Simulation summary

Compound; Case; Method; Remark; Mixing energy relative to isostructural MoTe₂ and MoSe₂ sheets [meV atom⁻¹]
ordered MoTe₀.₅Se₁.₅; nanosheet; revPBE; doubtful: it includes the strain energy of another functional's geometry; -21.66